DFT results

FeCoPt in I4mm, on the lattice of FeCoNi | GGA-PBEsol | net spin moment 0.90 Bohr magnetons per atom
Al5GaN6 in P4/mmm | HSE06@PBE | calculated band-gap energy 4.06 eV
ordered Mg0.5Zn0.5Se0.25Te0.75 in Fmm2, -0.5% uniaxial strain along [100] | GGA-PBEsol | elastic strain energy 0.138 meV per atom | uniaxial stress σ (positive in tension) -0.256 GPa
InGaAlAs3 in P3m1 | SevenNet-0 (machine-learned potential) (remark: without LO-TO splitting) | ω_max(Γ) 289 cm-1
CdZn2Te3 in Cm, Cm order with 39% unlike pairs | GGA-PBE | calculated min. direct gap 0.834 eV
B2AlAsSb2 in P3m1 | GGA-PBE | hole effective mass (harmonic mean over directions) 0.237 m₀
Sc2In3AlN6 in Pmm2, at 4 GPa | GGA-PBEsol | CBM effective mass 0.15 m₀
ordered In0.5Ga0.5S, 2D sheet, on the lattice of InGaSe2 | GGA-PBEsol (remark: doubtful) | electron affinity (EA) 4.85 eV
GeSi2O6 in C2 | r²SCAN | volume 12.9 Å^3/atom
CoRu in Cmme, on the lattice of CoFe | LAK | electronic DOS in a window of about ±0.2 eV centered on the Fermi energy 0.916 states/eV per atom | ⟨v_F⟩ 4.499 10⁵ m/s | spin polarization ratio near the Fermi energy -16.73 % | maximum site-projected spin moment 2.039 μB
ordered Ga0.5Al0.5Sb in R3m, -2.4% biaxial strain in the (0001) plane | GGA-PBEsol | strain component in the direction normal to (0001) 1.319 %
Mg3PAs in Pmm2 | SevenNet-l3i5 (machine-learned potential) (remark: without LO-TO splitting) | ω_max(Γ) 313 cm-1
BaPbZr2O6 in Pmm2 | GGA-PBE | lattice parameter along the a axis 4.217 angstrom | lattice parameter b 8.425 angstrom | unit cell dimension c 4.256 angstrom | density 6.841 g/cc | ⟨d_NN⟩ 2.202 angstrom
SnSi2C3 in I-4m2, -1.2% biaxial strain in the (001) plane | GGA-PBEsol | strain component in the direction normal to (001) 0.957 %
WSSe in Cm, +0.8% biaxial strain in the (100) plane | PBE+D3(BJ) | lattice parameter along the a axis 25.53 angstrom | lattice parameter b 3.242 angstrom | unit cell dimension c 5.612 angstrom | density 8.644 g/cc | ⟨d_NN⟩ 2.454 angstrom | minimum first-shell distance around W 2.408 angstrom
Ba3ZrHf2O9 in Cmmm | GGA-PBE | formation energy from the elements -3.35 eV/atom